First-principles data

HISS predicts that Zr$_2$NbPd in P4/mmm, tetragonal has a density of states N(E) averaged over approximately E$_F$ ± 0.2 eV of 0.677 states/eV per atom and an avg. Fermi velocity v$_F$ of 4.954 10⁵ m/s.
r2SCAN+SOC gives PdSn(11-20) in P6$_3$/mmc, hexagonal (6.1 Å thick) a calculated bandgap energy of 0.00 eV. When bulk PdSn (B31, Pnma) is measured, the band gap is 0 eV (a metal, no gap).
PBEsol predicts that Rh$_{\mathrm{Co}}$ in Ru$_2$Ir$_9$Co in P4/mmm, tetragonal (substituted fraction x = 1/4) (remark: doubtful) has a total spin moment m$_s$ of the cell of 2.354 μ_B and a max. atomic spin moment m$_s$ of 0.974 μ_B.
SevenNet-0 (machine-learned potential) gives Fe$_6$SiGe$_2$(10-10) in P-62m, hexagonal (11.2 Å thick) a specific surface energy of 1.45 J/m2.
PET-OMat-S (machine-learned potential) gives Be$_{\mathrm{Si}}$ in TaSi$_2$ in P3$_1$12, trigonal (substituted fraction x = 1/18) a ΔE$_{sub}$ of 0.58 eV.
r2SCAN gives In substituting for Si (4-fold site) in Ca2Rh4AlSi3 in C222 (1 in 9) a density of states N(E) averaged over approximately E$_F$ ± 0.4 eV of 0.405 states/eV per atom.
HSE06 predicts that the (100) surface of HfCu4Zn4 in I4/mmm (8.4 Å film) has a calculated bandgap energy of 0.00 eV.
MACE-MPA-0 (machine-learned potential) predicts that Th$_3$NpO$_4$Se$_4$ in I4mm, tetragonal has an E$_{form}$ of -2.79 eV atom⁻¹.
HSE06 gives Mg$_4$Sc$_3$Ag(110) in P4/mmm, tetragonal (7.4 Å thick) (remark: doubtful: it includes the strain energy of another functional's geometry) a specific surface energy of 1.09 J/m2.
EAM (force field) predicts that Pd$_5$AuCu$_4$ in Amm2, orthorhombic (remark: doubtful: it relaxed to a cell whose proportions differ from the given one's by over 8%) has a bulk modulus B of 154 GPa.
PBEsol predicts that HfVSi in Fmmm (remark: doubtful: it relaxed to a cell whose proportions differ from the given one's by over 8%) has a density of states N(E) averaged over approximately E$_F$ ± 0.4 eV of 0.581 states/eV per atom.
r2SCAN gives CaTlInPbBr$_6$ in R3, rhombohedral a calculated density of 4.698 g/cm^3, an average nearest-neighbor distance ⟨d$_{NN}$⟩ of 2.998 Å, a lattice parameter along the a axis of 8.015 Å, a cell length c of 19.93 Å, an In–neighbour distance averaged over the 6 closest atoms of 3.338 Å and a Tl–neighbour distance averaged over the 6 closest atoms of 3.377 Å.